GGA-PBEsol predicts that Ba-I has a density of 3.918 g/cm³, a mean distance to the nearest neighbour of 4.229 Å, a lattice constant a of 4.883 Å and a mean distance from the Ba site to its 8 nearest neighbours of 4.229 Å. Experiment gives it a density of 3.59 g/cm³ and a = 5.025 Å (cI2).
GGA-PBEsol predicts that Ti2AlN (P63/mmc) has a density of 4.411 g/cm³, a mean distance to the nearest neighbour of 2.250 Å, a lattice constant a of 2.965 Å, a lattice constant c of 13.53 Å and a mean distance from the N site to its 6 nearest neighbours of 2.062 Å. Experimentally, Ti2AlN (P63/mmc) has a density of 4.3 g/cm³ (H phase, from X-ray lattice parameters) and a = 2.989, c = 13.614 Å (211 MAX phase).